Compound; Case; Theory; Remark; Segregation energy from the sixth atomic layer to the second atomic layer (negative if favourable) [eV]
H-covered AlN(0001); neutral Sb atom on N's site, 3/4-monolayer H on the top-layer atoms, 1.00 nm² in-plane cell; RPBE//r2SCAN+rVV10; "r2SCAN+rVV10 missed its lab check; includes a rearrangement of the surface; other bonds change too"; -6.47